Compound; Symmetry; System; Theory; Remark; Result
BiCsTe2; No. 160; -; PBEsol; -; volume 39.8 Å³ per atom
Al4N3P; P-43m; +0.75% biaxial strain in the (001) plane; PET-MAD-S 1.6 (machine-learned potential); -; volume 12.7 Å³ per atom
Mo5Nb; No. 65; -; HSE06; -; bulk modulus 270 GPa
Al5PSb4; No. 82; (001)-plane biaxial strain: +2.4%; DD-PBE0; -; computed smallest direct gap 1.807 eV
B2InN4Sc; No. 121; -; HSE06; -; computed band gap 3.31 eV
AlCo2Ta; No. 225; -; BEEF-vdW; -; lowest optical phonon at the zone centre (negative if imaginary) 194.7 cm⁻¹
Co3HfIn3Ir3Lu2; No. 44; -; PET-OMat-S (machine-learned potential); not the ground state; "shear modulus (Hill average) 58.19 GPa; Young's modulus (Hill average) 153.9 GPa; highest zone-centre vibration of the computed cell 185.5 cm⁻¹; energy of mixing from LuIrCoIn and HfIrCoIn in the F-43m structure -11.18 meV/atom; Poisson's ratio (Hill average) 0.322; longitudinal speed of sound in a polycrystal 4.080 km/s"
YGaH6; R-3m; +2% biaxial strain in the (0001) plane, other dimensions held; HSE06; without LO-TO splitting; highest zone-center phonon 1632 cm⁻¹
AlBa2Ga; No. 160; -; r2SCAN+D3(BJ); -; volume 39.7 Å³ per atom
AgBaScTe3; No. 63; -; PET-MAD-S 1.6 (machine-learned potential); -; "shear modulus (Hill average) 20.91 GPa; Young's modulus (Hill average) 53.49 GPa; highest zone-centre vibration of the computed cell 207.8 cm⁻¹; Poisson's ratio (Hill average) 0.279; longitudinal speed of sound in a polycrystal 3.360 km/s; transverse speed of sound in a polycrystal 1.860 km/s"
MgZrO3; R3c; -; rigid-ion Morse (force field); -; volume 11.7 Å³ per atom
As4Ca3Cd2Cu2; No. 164; -; r²SCAN; without LO-TO splitting; highest zone-center phonon 241 cm⁻¹